Simulation summary

formula & symmetry & functional & result & observed \\
\hline
PtAu$_7$In$_2$ & Cmmm, no. 65 & r2SCAN & ρ 16.79 g/cm³; decomposition energy ΔE$_d$ (compound minus competing phases) 35 meV/atom; atomisation energy per atom 3.59 eV/atom; DOS(E$_F$) 0.30 per eV per atom & - \\
CdInAsS & R3m, no. 160 & r2SCAN & ρ 5.13 g/cm³; decomposition energy ΔE$_d$ (compound minus competing phases) 22 meV/atom & - \\
LiCo2CrO4 & C2/m & r²SCAN+U & ρ 5.46 g/cm³ & - \\
MgCd$_2$Bi$_2$ & P$\bar{3}$m1, no. 164 & r2SCAN & ρ 7.75 g/cm³; decomposition energy ΔE$_d$ (compound minus competing phases) 33 meV/atom; atomisation energy per atom 1.76 eV/atom; DOS(E$_F$) 0.20 per eV per atom & - \\
Rb$_2$Pt$_4$Pb$_3$ & Fmmm, no. 69 & r²SCAN+rVV10 & ρ 8.18 g/cm³; atomisation energy per atom 3.85 eV/atom; DOS(E$_F$) 0.42 per eV per atom & - \\
Mn$_4$O$_3$ & I222, no. 23 & r2SCAN & ρ 4.95 g/cm³; atomisation energy per atom 4.65 eV/atom & - \\
TcMnAs & P4/nmm, no. 129 & r2SCAN & ρ 7.86 g/cm³; atomisation energy per atom 4.40 eV/atom; DOS(E$_F$) 0.38 per eV per atom & - \\
CeGdO$_{6}$Sc$_{2}$ & Pmc2$_{1}$, orthorhombic & r²SCAN+U & ρ 6.25 g/cm³; decomposition energy ΔE$_d$ (compound minus competing phases) 3 meV/atom & - \\
Mn$_2$TlAsTe & P4/nmm, no. 129 & r²SCAN+rVV10 & ρ 6.74 g/cm³; atomisation energy per atom 3.36 eV/atom; DOS(E$_F$) 0.20 per eV per atom & - \\
FeIBrF & P$\bar{4}$m2, no. 115 & r²SCAN+rVV10 & ρ 4.81 g/cm³; decomposition energy ΔE$_d$ (compound minus competing phases) 31 meV/atom; atomisation energy per atom 3.36 eV/atom & - \\
LaRhSi & P213 & r2SCAN & ρ 6.86 g/cm³; decomposition energy ΔE$_d$ (compound minus competing phases) -35 meV/atom; atomisation energy per atom 5.73 eV/atom; DOS(E$_F$) 0.31 per eV per atom & - \\
Ba$_2$MgCl$_6$ & Fm$\bar{3}$m, no. 225 & r²SCAN+rVV10 & ρ 3.79 g/cm³; decomposition energy ΔE$_d$ (compound minus competing phases) 51 meV/atom; atomisation energy per atom 4.28 eV/atom & - \\
ScAlSi & Cmcm & r2SCAN & ρ 3.18 g/cm³; decomposition energy ΔE$_d$ (compound minus competing phases) 147 meV/atom; atomisation energy per atom 4.57 eV/atom; DOS(E$_F$) 0.35 per eV per atom & - \\
double perovskite Sr$_2$MgTeO$_6$ & I4/m, no. 87 & PBE & ρ 5.46 g/cm³; decomposition energy ΔE$_d$ (compound minus competing phases) -38 meV/atom; atomisation energy per atom 4.86 eV/atom & - \\
NaAgAs$_2$S$_4$ & P1, no. 1 & r2SCAN & ρ 3.84 g/cm³; atomisation energy per atom 3.10 eV/atom & - \\
VMnRh$_2$ & Fm$\bar{3}$m, no. 225 & PBE & ρ 9.29 g/cm³; decomposition energy ΔE$_d$ (compound minus competing phases) 106 meV/atom; atomisation energy per atom 5.41 eV/atom; DOS(E$_F$) 1.09 per eV per atom & - \\
KCrTi$_2$O$_6$ & C2/m, no. 12 & r²SCAN+U & ρ 3.70 g/cm³ & - \\
Lu$_3$O$_3$(BO$_3$) & Cmc2$_1$, no. 36 & PBE & ρ 8.62 g/cm³; atomisation energy per atom 6.94 eV/atom & - \\
KPt$_4$P & C2/m, no. 12 & r2SCAN & ρ 11.59 g/cm³; decomposition energy ΔE$_d$ (compound minus competing phases) 35 meV/atom; atomisation energy per atom 4.84 eV/atom; DOS(E$_F$) 0.42 per eV per atom & - \\
NaAuS$_2$ & P$\bar{4}$2$_1$m, no. 113 & r2SCAN & ρ 5.29 g/cm³; atomisation energy per atom 3.20 eV/atom & - \\
Ba2Ca2As2O & I4/mmm & r2SCAN & ρ 4.58 g/cm³; decomposition energy ΔE$_d$ (compound minus competing phases) -63 meV/atom; atomisation energy per atom 4.37 eV/atom & - \\
MnSnS2 & P4/nmm & r2SCAN & ρ 3.57 g/cm³; decomposition energy ΔE$_d$ (compound minus competing phases) 94 meV/atom; atomisation energy per atom 3.81 eV/atom & - \\
TiSe$_2$ & P$\bar{3}$m1, no. 164 & PBE & ρ 4.68 g/cm³; atomisation energy per atom 4.63 eV/atom; DOS(E$_F$) 0.30 per eV per atom & density 5.26 g/cm³ (hexagonal), cohesive energy 4.49 eV per atom (heats of formation) \\
InTaS$_3$I & Pca2$_1$, no. 29 & r²SCAN+rVV10 & ρ 5.16 g/cm³; decomposition energy ΔE$_d$ (compound minus competing phases) 47 meV/atom; atomisation energy per atom 4.52 eV/atom; DOS(E$_F$) 0.30 per eV per atom & - \\